DFT results

With DFT (PBEsol), we obtain for N atom adsorption on the (0001) surface of Ru (ruthenium) (P6$_3$/mmc, #194) (unreconstructed, with the A step (close-packed, with a square microfacet), on the vicinal (01-19) surface with terraces 10.5 Å wide on average, between A and B steps in turn, one N per 8.1 Å of step, with N at the step, bonded to 1 Ru of the step's edge) a height above the unrelaxed step edge of 1.45 Å, an offset from the unrelaxed step edge towards the lower terrace of 0.81 Å and a shortest N-Ru distance of 1.65 Å.
With DFT (PBEsol), we obtain for the solute Ag on the (111) surface of Cu (Fm-3m) (unreconstructed, with the B step (close-packed, with a triangular microfacet), on the vicinal (332) surface with terraces 11.7 Å wide, one Ag per 7.6 Å of step, with Ag in place of a top-layer Cu atom at the step's foot) a height above the unrelaxed step edge of -1.93 Å, an offset from the unrelaxed step edge towards the lower terrace of 0.85 Å and a shortest Ag-Cu distance of 2.53 Å.
With DFT (PBEsol), we obtain for H atom adsorption on the (111) surface of Pt (platinum) (Fm$\bar{3}$m, #225) (unreconstructed, with the B step (close-packed, with a triangular microfacet), on the vicinal (332) surface with terraces 12.8 Å wide, one H per 8.3 Å of step, with H at the step, bonded to 1 Pt of the step's edge) a height above the unrelaxed step edge of 1.39 Å, an offset from the unrelaxed step edge towards the lower terrace of 0.45 Å and a shortest H-Pt distance of 1.57 Å.
Calculations on the solute element In at the (110)-oriented free surface of Mo (molybdenum) (Im$\bar{3}$m, #229) (unreconstructed, with the step along [1-11], on the vicinal (5 4 -1) surface with terraces 11.5 Å wide, one In per 8.1 Å of step, with In in place of a step-edge Mo atom) with DFT (PBEsol) yield a height above the unrelaxed step edge of 0.25 Å, an offset from the unrelaxed step edge towards the lower terrace of 0.11 Å and a shortest In-Mo distance of 2.81 Å.
Calculations on the solute Au on the (111) surface of Ni (Fm-3m) (unreconstructed, with the A step (close-packed, with a square microfacet), on the vicinal (557) surface with terraces 12.0 Å wide, one Au per 7.3 Å of step, with Au attached to the step as an adatom) with DFT (PBEsol) yield a height above the unrelaxed step edge of 0.11 Å, an offset from the unrelaxed step edge towards the lower terrace of 2.15 Å and a shortest Au-Ni distance of 2.55 Å.